Calculated properties

At the r²SCAN+rVV10 level, Fe substituting for Zn (Fe_Zn) (site 2 of 6) in MgSe5Te2Zn6 [R3m, no. 160] (site fraction 1/18) (remark: doubtful: it includes the strain energy of another functional's geometry) shows a substitutional energy of 1.30 eV.

At the hybrid DFT (HSE06) level, Te substituting for S (Te_S) (site 1 of 2) in S3Sc4Si [I4/mmm, no. 139] (site fraction 1/12) shows a substitutional energy of 2.16 eV.

At the hybrid DFT (HSE06) level, C substituting for Ge (site 2 of 7) in Sn2Si5Ge7 [P1] (1 in 14) shows a substitutional energy of 1.49 eV.

At the r²SCAN+D3(BJ) level, Zr substituting for Nb (Zr_Nb) (site 2 of 5) in Al2C4Nb5Ti [P3m1, no. 156] (site fraction 1/20) shows a substitutional energy of -0.23 eV.

At the PET-OMat-S (machine-learned potential) level, Zn substituting for Al (Zn_Al) in AlAs2In3Sb2 [C2, no. 5] (site fraction 1/5) shows a substitutional energy of 0.50 eV.

According to MACE-MPA-0 (machine-learned potential), P substituting for N (P_N) (next to 6 Ta) in CN2NbTa2 [P3m1, no. 156] (site fraction 1/8) has a substitutional energy of 2.22 eV.

According to DFT (r2SCAN), As substituting for Sn (As_Sn) in IrSn2 [Fm-3m, no. 225] (site fraction 1/16) has a substitutional energy of 0.36 eV.

At the DFT (r2SCAN) level, Zr substituting for Y in LaYOs4 [F-43m] (1 in 4) shows a substitutional energy of 0.13 eV.

At the DFT (PBEsol) level, Na substituting for Cr (Na_Cr) in α-Cr2Ti (site fraction 1/16) shows a substitutional energy of 5.44 eV.

At the DFT (PBEsol) level, Pb substituting for Ba (Pb_Ba) in Ba2O6SnTi [Fm-3m, no. 225] (site fraction 1/8) shows a substitutional energy of 4.36 eV.

According to hybrid DFT (HSE06), Y substituting for Sc (Y_Sc) (10-fold site) in PdSc2Zn5 [P2_1/m, no. 11] (site fraction 1/8) (remark: doubtful: it includes the strain energy of another functional's geometry) has a substitutional energy of 0.06 eV.

At the DFT (PBEsol) level, Cd substituting for In (Cd_In) (site 3 of 3) in AgIn5 [P4/mmm, no. 123] (site fraction 1/20) shows a substitutional energy of 0.02 eV.

At the DFT (PBEsol) level, Ga substituting for Zn (Ga_Zn) (next to 6 Cu and 8 Zn) in Cu4Zn3 [I4/mmm, no. 139] (site fraction 1/15) shows a substitutional energy of 0.03 eV.

At the r²SCAN+D3(BJ) level, Al substituting for Ti in TiSnS2Se2 [P-3m1] (1 in 4) shows a substitutional energy of 1.99 eV.

According to DFT (PBEsol), Al substituting for Ni (Al_Ni) in Ni3Si [Pm-3m, no. 221] (site fraction 1/24) has a substitutional energy of -0.16 eV.

At the DFT (r2SCAN) level, Cu substituting for Ga (Cu_Ga) (site 3 of 5) in Ba2Ga7Sn [C222, no. 21] (site fraction 1/21) shows a substitutional energy of 0.41 eV.

At the rev-vdW-DF2 level, Bi substituting for Sb in BaSbAs2 [C2/m] (1 in 8) (remark: doubtful: it includes the strain energy of another functional's geometry) shows a substitutional energy of 0.22 eV.

At the MACE-MPA-0 (machine-learned potential) level, Ca substituting for Sr (Ca_Sr) in As2CrCuSr [I-4m2, no. 119] (site fraction 1/5) shows a substitutional energy of 0.31 eV.

According to TM, Cu substituting for Pt (Cu_Pt) in PtSi3Y2 [P6/mmm, no. 191] (site fraction 1/4) has a substitutional energy of 1.57 eV.

According to hybrid DFT (HSE06), Ta substituting for W (Ta_W) in CaO4W [I4_1/amd, no. 141] (site fraction 1/6) (remark: doubtful: two programs disagree under PBEsol) has a substitutional energy of 1.37 eV.

At the SevenNet-0 (machine-learned potential) level, Mn substituting for Ni (Mn_Ni) (next to 1 Cr and 11 Ni) in CrNi8 [I4/mmm, no. 139] (site fraction 1/24) shows a substitutional energy of -0.16 eV.

At the PET-MAD-S 1.6 (machine-learned potential) level, Lu substituting for La (Lu_La) in CsLaSTe [R3m, no. 160] (site fraction 1/13) shows a substitutional energy of 0.87 eV.

According to DFT (r2SCAN), Cu substituting for Pt (Cu_Pt) in filled skutterudite BaGe12Pt4 (site fraction 1/8) has a substitutional energy of 1.71 eV.

At the PET-OMat-S (machine-learned potential) level, Co substituting for Pt in PtNiAl3 [P3m1] (1 in 6) shows a substitutional energy of 1.30 eV.